Computed values

formula, space group, system, functional, result
Nb4W3, Cm, -, DFT (PBEsol), lowest zone-center optical phonon frequency (negative if imaginary) 106.6 cm^-1
iron digermanide (FeGe2), I4/mcm, "Mn_Fe center, 1 in 8", r2SCAN+rVV10, density of states within about 0.4 eV of the Fermi energy 0.399 states/eV per atom; DOS spin polarization near EF -2.95 %; M_tot per cell 13.97 μB; largest local spin magnetic moment μ_spin 2.486 μB